First-principles data

gaseous MoCl2(NCMe)2⁻, quartet, anion of: bis(acetonitrile)dichloromolybdenum; ωB97X-D3(BJ) (remark: a ground state's spin is unsure; the ion is at best metastable); zero-point vibrational energy: 2.576 eV
gaseous Ca(O2CH)⁻, singlet, anion of: (formato)calcium; ωB97X-D3(BJ); zero-point vibrational energy: 0.614 eV; lowest vibrational frequency in the harmonic approximation: 179 1/cm; maximum harmonic wavenumber ν̃_max: 2940 1/cm